First-principles data

rev-vdW-DF2 gives the band of the antisymmetric In-C stretch of CH3 bonded to In (one mode per cell) at the reacting site after the step InMe3 → InMe2* + Me* on uncovered (0001) face of ruthenium (A_cell = 1.0 nm²) (remark: such values missed their lab check in r2SCAN+rVV10; the product may have lower forms) a band position (harmonic approximation) of 445 cm^-1.

r²SCAN on HSE06 geometries predicts that a gallium vacancy neighboring boron substituting for gallium in ZB gallium(III) arsenide (charge 0, spin 3/2, about Cs symmetry, nucleus: B with 4 As at 2.13 to 2.16 Å, part of the defect, 2.13 Å from the atom with the most spin) (remark: the ground state is unsure; in a test radical the isotropic part was over 25% off the all-electron value) has a ¹¹B isotropic HFCC of -1.34 MHz and an A_dip(¹¹B) (A∥ = A_iso + 2A_dip) of 0.53 MHz.

PW6B95-D3(BJ)//ωB97X-D3(BJ) gives the reactant complex of the gas-phase abstraction Mo((CH3)3CN)2(N(CH3)2)2 + H → Mo((CH3)3CN)2(CH3NCH2)(N(CH3)2) + H2 (spin doublet) (remark: not checked against measurements) an enthalpy change from the free reactants at 298 K of -2.3 kJ mol⁻¹.

rev-vdW-DF2 predicts that gaseous C7H20BNSi (SMILES [BH3-][N+]1([Si](C)(C)C)CCCC1) (from the crystal with space group P21/c, Z = 4 per primitive cell) has a molecular dipole moment of 4.54 D, a lowest normal-mode frequency (harmonic) of 64 cm^-1, an average B-N bond distance of 1.648 Å, an average Si-C bond distance of 1.873 Å and an average Si-N bond distance of 1.840 Å.

HSE06-D3(BJ)//r²SCAN+rVV10 with a CCSD(T) cluster correction predicts that the reaction Ge-O-H* + ZnEt2 → Ge-O-ZnEt* + C2H6 (next cycle's ligand exchange; following O-H* + GeCl4 → O-GeCl3* + HCl and then O-GeCl3* + H2O → O-GeCl2(OH)* + HCl and then O-GeCl2(OH)* + H2O → O-GeCl(OH)2* + HCl and then O-GeCl(OH)2* + H2O → O-Ge(OH)3* + HCl; the grafted Ge is bonded to one O of the surface) on OH-terminated α-cristobalite SiO2(101) with 4.9 OH nm⁻² as single silanols (lateral cell size 1.63 nm²) (remark: r2SCAN+rVV10 missed its lab check on barriers; other bonds change too) has a reverse barrier from the adsorbed products of 1.99 eV.

r²SCAN+rVV10 gives wurtzite AlN co-doped with Mg (12.5% of cation sites) and W (4.17% of cation sites) (zero pressure, single Al40Mg6W2N48 SQS realization, uniform (no nucleation or domain walls) switching through the layered hexagonal structure) an average anion displacement relative to the cations of 1.131 Å and a path-averaged dynamical charge of the anion of -3.00 e.

HISS predicts that interstitial H near the interface of SiO2 on relaxed Si0.75Ge0.25(001) (5.8 Å into the amorphous SiO2 from interface 2, bonded to 1 O at charge +1, bonded to 1 Si at charge -1, Fermi level at the VBM of Si0.75Ge0.25, against H2 molecules) (remark: one site in one model; not checked against measurements) has an E_f (q = 0) of 2.39 eV.

rev-vdW-DF2 gives the band of the bend of OH bonded to two Hf (the 3rd highest in wavenumber of 5 such; one mode per cell) at the reacting site before the step O-HfCl3* + H2O → O-HfCl2(OH)* + HCl (earlier: HfCl4 binds at O-H and loses Cl as HCl) on amorphous HfO2 with 6.7 OH per nm² (1.2 nm² cell) (remark: such values missed their lab check in r2SCAN+rVV10; one small patch, and a learned potential made the glass) a band position (harmonic approximation) of 863 cm^-1.

DD-r²SCAN gives Mo on Si's site in 3C-SiC (F-43m) (net spin 1 μB at charge +1 and 2 μB at charge 0) (remark: such values missed their lab check) a free-to-bound emission linewidth at 0 K (electron capture in charge state +1) of 0.40 eV and an emission bandwidth at 0 K for hole capture by a center of charge 0 of 0.40 eV.

harmonic transition-state theory on rev-vdW-DF2 gives the reaction SiH3N(CH3)2* → N(CH3)2* + SiH3* on Si-terminated C54-TiSi2(111) precovered with 8.8 Br per nm² (lateral cell area: 1.36 nm²) (remark: this method missed its lab check on clean surfaces' barriers; the surface itself rearranges; an adsorbed state may be short-lived; it may split as it lands; the layer has a lower arrangement that the search missed; the layer rearranges into a higher form than its reference, and a lower one may exist; the search may have missed a lower arrangement of the layer; may include a further rebuilding of the surface; the layer is metastable; only an estimate, as no saddle converged; may be too fast, as any rise to the separated fragments isn't counted) a log10 of the forward rate coefficient in s⁻¹ at 200 °C of -11.5, a log10 of the forward rate coefficient in s⁻¹ at 300 °C of -7.8 and a log10 of the forward rate coefficient in s⁻¹ at 400 °C of -5.2.

r²SCAN ΔSCF predicts that an O atom (neighbours In at 2.09 Å (which has 5 O), In at 2.10 Å (5 O), In at 2.27 Å (6 O), In at 2.34 Å (5 O); 2.43 Å from the defect) at an O vacancy holding one H (charge -1; as H on metal; the missing O was bonded to 4 In; nearest metals In at 2.0 Å, In at 2.2 Å, In at 2.3 Å, In at 2.4 Å and Zn at 3.3 Å) in a-InZnO (In:Zn = 5:1) (remark: not checked against measurements; a learned potential made the glass; it may ionize in a larger cell; metals trap two of the electrons, and in HSE06 such forms are almost never as stable as charge +1; without the cell's charged background, about 0.2 eV higher per unit of positive charge) has an O 1s core-level binding energy shift relative to the O average in the defect-free film of 0.04 eV.

r2SCAN predicts that a V_O complex with 2 N replacing 2 neighboring O, near the a-SiO2/a-InGaZnO4 interface (0.7 Å from interface 2 on the amorphous InGaZnO4 side) (remark: one site in one model; a lower structure may be missing; its depth differs with its charge; not checked against measurements) has an E_pass (N2 and O2 molecular references, < 0 if exothermic) at EF = E_midgap of amorphous InGaZnO4 of 9.04 eV.

rev-vdW-DF2 predicts that Al(C2H5)2I on the Al/Sc-terminated (111) surface of Al3Sc (remark: this method missed its lab check on binding energies; an adsorbate has partly split; some starts fell apart, so it may be short-lived) has a harmonic ΔG_ads at 400 °C, 10 Pa of -0.09 eV.

HSE06 on r²SCAN+rVV10 geometries gives zinc blende Zn0.67Mg0.33O with Be on 4.17% of the cation sites (stress-free, one quasi-random Zn30Mg16Be2O48 cell) (remark: not checked against measurements) a VBM position with the wurtzite VBM as zero, anion-aligned of 0.00 eV and a LUMO level relative to the wurtzite phase's LUMO, aligned at the anions of -0.11 eV.

harmonic transition-state theory on rev-vdW-DF2 gives the reaction HCOOH* → HCO* + OH* on Mo(110) precovered with 2.3 acac per nm² (1.75 nm² cell, acac: acetylacetonate) (remark: this method missed its lab check on clean surfaces' barriers; the layer has a lower arrangement that the search missed; any barrier to entering the layer is left out) a log10 of the unblocked reaction probability per gas-surface encounter at 300 °C (no blocking by the layer) of -0.1.

RPBE//r²SCAN+rVV10 gives the reaction HCl(g) → HCl(surface, split or whole) on Ge(111), each top Ge atom capped by one H, after adsorption of 4.8 HCl nm⁻² (A = 1.25 nm² per surface cell) (remark: r2SCAN+rVV10 missed its lab check on metals; a rebuilt layer, which a real surface needn't reach) a mean reaction energy between zero coverage and this coverage of -0.01 eV and an average reaction energy from 3.2 per nm² to this coverage of -0.08 eV.

rev-vdW-DF2 predicts that RhCl(CO) adsorbed on Si-terminated MnP-type RhSi(011) (axes b < a < c) precovered with 3.8 Cl per nm² (1.58 nm² cell) has a Bader charge on the adsorbate (net) of -0.66 e, a ΔΦ (after minus before adsorption) of 0.08 eV and a highest-frequency harmonic mode of the adsorbate of 2016 cm^-1.

r²SCAN-D4/SMD//B3LYP-D4 gives Si–N bond cleavage by HF together with H3O⁺ in the silicon nitride cluster model Si(NH2)3-NHSiF3 in aqueous solution (extra explicit H2O: 3, etchant: 1 mol/L, preassociated, mechanism: associative) (remark: this method missed its lab check; no saddle was found, so a constrained structure stands in for it) a Gibbs activation energy ΔG‡ of TS1 measured from the separate reactants (2 H transfers with formation of the Si-F bond, 25 °C) of -17.9 kJ mol⁻¹.

transition-state theory on rev-vdW-DF2 gives a single zinc adatom on the clean (001) face of tetragonal W2N isostructural with β-Mo2N (remark: the same calculation in r2SCAN+rVV10 missed its lab check on barriers; a lower route may have been missed; the surface is metastable, as it has a lower form) a surface-diffusion hop rate per path, lowest-barrier direction, 25 °C of 2.8 s⁻¹, a surface-diffusion hop rate per path, lowest-barrier direction, 100 °C of 1100 s⁻¹, a surface-diffusion hop rate per path, lowest-barrier direction, 250 °C of 970000 s⁻¹ and a surface-diffusion hop rate per path, lowest-barrier direction, 400 °C of 4.2e+07 s⁻¹.

r2SCAN gives interstitial C near the interface of Al2O3 on 4H-SiC(0001) (1.7 Å into the 4H-SiC from interface 2, the C face, (000-1), of 4H-SiC against Al2O3, bonded to 2 C at charge +2, bonded to 2 C + 1 Si at charge -2) (remark: one site in one model; includes a wider rearrangement of the stack; the defect moves or rebonds away from this site; not converged with the cell's size; the same calculation in HSE06 missed its lab check) a position of the +2/0 charge transition level relative to the valence-band maximum of 4H-SiC of 0.75 eV, a position of the 0/-1 charge transition level relative to the valence-band maximum of 4H-SiC of 1.28 eV and a position of the -1/-2 charge transition level relative to the valence-band maximum of 4H-SiC of 2.32 eV.

HSE06 (partly with r²SCAN force constants) + T-matrix gives hydrogen in an interstitial position in zincblende indium(III) arsenide (F-43m, #216) (charge state +1) (remark: not checked against measurements; the defect's scattering is probably a little low; a charged defect's resonance can depend on the cell's size; rough, as an atom is too loosely held to be harmonic) a frequency of the lowest phonon-scattering resonance, sharp or broad, determined from scattering phase shifts of 2.4 THz.

DD-PBE0 on HSE06 geometries predicts that titanium substituting for silicon neighboring carbon substituting for silicon in beta-trisilicon tetranitride (P6_3/m, #176) (charge -1, spin 1/2, about Cs symmetry, nucleus: Si with 4 N at 1.73 to 1.74 Å, 4.74 Å from the atom with the most spin) (remark: the isotropic part lacks core polarization) has a ²⁹Si a_iso of -3.76 MHz and a ²⁹Si dipolar hyperfine coupling T (A∥ = a_iso + 2T) of -0.35 MHz.

PBEsol predicts that Co substituting for Al at the Σ3 (111)[1-10] symmetric tilt grain boundary in IrAl with the CsCl structure (Γ = 1/0.62 atoms/nm²) (remark: not checked against measurements) has a minimum segregation energy over all sites, relative to a substitutional site in bulk IrAl (negative if bound) of 0.42 eV.

HSE06 on r²SCAN geometries predicts that an extra La atom in amorphous SrTiO3 (charge +3, mean over cells) (remark: not checked against measurements; a learned potential made the glass; a lower path may be missing) has a diffusion barrier for 10 Å of travel starting at the global-minimum site of 4.47 eV.

PBEsol predicts that H_i at the 1/2⟨110⟩ 60° dislocation in platinum (Fm-3m, #225) (b = 1/2⟨110⟩, line direction ⟨110⟩, slip plane (111), defect spacing of 8.3 Å along the line) (remark: the same calculation in r2SCAN missed its lab check in other metals) has a binding energy to the dislocation (positive = attractive) of 0.55 eV.

r²SCAN ΔSCF on r²SCAN+rVV10 geometries gives a surface Cu atom (bonded to 8 Cu, and to 2 C and Co of the adsorbate; 0.1 Å above the adsorbate-free surface's top heavy atom) beside the adsorbed product of the step CoCp(CO)2 → Co(C5H5)(CO)* + CO* on uncovered (100) face of copper (adsorbed at an areal density of 0.99/nm²) (remark: its lab check passed, but had no case like this; the product may have lower forms) a binding energy of the Cu 2p3/2 photoemission line (zero at the Fermi level, calibrated using one measured line) of 932.74 eV, a copper 2p3/2 core-electron binding energy shift (ΔCEBE) from the same level in the substrate of -0.07 eV, an initial-state contribution to the Cu 2p3/2 core-level shift relative to the substrate peak of -0.11 eV and a final-state term of ΔEB(Cu 2p3/2) relative to the substrate peak of 0.04 eV.

binary-encounter-Bethe (BEB) theory on Hartree-Fock orbitals with an ωB97M-V threshold predicts that gaseous Ti(OMe)4(OMe2) (name: (dimethyl ether)tetramethoxotitanium) (remark: not checked against measurements) has a total electron impact ionisation cross-section at 10 eV of 0.0751 Å², a total electron impact ionisation cross-section at 12 eV of 0.397 Å², a total electron impact ionisation cross-section at 15 eV of 2.28 Å², a total electron impact ionisation cross-section at 20 eV of 7.39 Å², a total electron impact ionisation cross-section at 30 eV of 16.2 Å² and a total electron impact ionisation cross-section at 50 eV of 24.5 Å².

rev-vdW-DF2 gives the reaction AlCl3* → AlCl2* + Cl* on Al-terminated θ-CuAl2(001) precovered with 1.1 iPr-amd per nm² (1.83 nm² cell, iPr-amd: N,N'-diisopropylacetamidinate) (remark: this method missed its lab check on clean surfaces' barriers) an activation barrier relative to the adsorbed reactant of 0.27 eV and an ETS − E(gas-phase reactant) of -1.75 eV.

HSE06 on r²SCAN geometries gives Ge:Ti (Fd-3m, 3.12 at.% substitutional, N_Ti = 1.4×10²¹ cm⁻³) (periodic neutral impurities, r2SCAN lattice of the undoped host, spin-orbit coupling neglected, conduction band minimum taken at the L point) (remark: not checked against measurements) a doping-induced shift of the lowest VBM-derived level of -0.295 eV, a spectral weight of the lowest VBM-derived level of 79 %, an Ev(doped) − Ev(undoped) for the second-lowest sublevel of the split edge of 2.135 eV and a weight of the second-lowest split VBM level in the spectral function of 11 %.

B3LYP-D4/C-PCM predicts that the second transition state in the aqueous cleavage of the Si-C bond of SiF3-CH2CH2SiH3 (a cluster model of SiC or SiCO) by acid hydrolysis with H3O⁺ (3 further explicit waters, etchant at 1 mol/L, associative path; at this point: Si-O forms, Si-C breaks and 2 H transfers) has an interatomic distance r(Si-C) for the bond to the departing group of 2.043 Å, an imag. freq. (abs. value) of 1223 cm^-1, an incipient Si–O bond length of 3.032 Å and a ∠(forming bond, bond to LG) of 59 deg.

DD-PBE0 gives an O vacancy in amorphous In-Ta oxide (In:Ta = 5:1) (mean over sites) (remark: a learned potential made the glass; not checked against measurements; single trapped electrons weren't searched, and may be lower in hybrids; some of its traps are shallow in r2SCAN, and may ionise in a larger cell; at some sites another trap is over 1 eV lower) a (2+/0) CTL below the CBM of -0.07 eV and an Ec − E(+2/0), both charge states taken after any downhill hop of -0.10 eV.

rev-vdW-DF2 + harmonic transition-state theory gives outward diffusion of N at the Si/Ti-terminated TiSi(210) surface (axes b < c < a, the most weakly bound atom of an adsorbed layer of 10.3 N atoms/nm² (10 per cell), with the others left on the surface, from its most stable site up to 2.15 Å deep to that on the surface) (remark: not checked against measurements; the layer reconstructs the surface, and other reconstructions may be lower) a common logarithm of the first-order rate constant (s⁻¹) at 200 °C of -5.4, a common logarithm of the first-order rate constant (s⁻¹) at 300 °C of -2.2 and a common logarithm of the first-order rate constant (s⁻¹) at 400 °C of 0.0.